DFT results

* Ni₆Cu₂C in Fm-3m: LDA density of electronic states g(E) within roughly 0.2 eV on either side of the Fermi level 0.967 states/eV per atom
* B1 ZrN, +3% strain along [111], no Poisson relaxation: TPSS density of electronic states g(E) within roughly 0.2 eV on either side of the Fermi level 0.340 states/eV per atom, mean magnitude of the group velocity on the Fermi surface 9.734 10⁵ m/s
* WNb in P2₁/m, lattice parameters set to TaNb values: optB86b-vdW density of electronic states g(E) within roughly 0.2 eV on either side of the Fermi level 0.779 states/eV per atom, mean magnitude of the group velocity on the Fermi surface 5.442 10⁵ m/s
* WTiN in P2/m, lattice parameters set to WMoN values: r2SCAN density of electronic states g(E) within roughly 0.2 eV on either side of the Fermi level 0.589 states/eV per atom, free-carrier plasma energy averaged over all directions 3.775 eV, ρ × λ (directional average) 12.34 10⁻¹⁶ Ω m²
* ordered BaHf₀.₅Ti₀.₅RhSb₂ in C222: mBEEF density of electronic states g(E) within roughly 0.2 eV on either side of the Fermi level 0.448 states/eV per atom
* Ni₂AuSi in P4/mmm, lattice parameters set to Ni₂AuGa values: LDA (remark: doubtful) density of electronic states g(E) within roughly 0.2 eV on either side of the Fermi level 0.747 states/eV per atom, maximum spin magnetic moment on a single atom 0.000 Bohr magnetons
* AgCuCl₆ in P312: LDA density of electronic states g(E) within roughly 0.2 eV on either side of the Fermi level 0.988 states/eV per atom
* Y₂ZnSi₂ in Immm: optB88-vdW density of electronic states g(E) within roughly 0.2 eV on either side of the Fermi level 0.712 states/eV per atom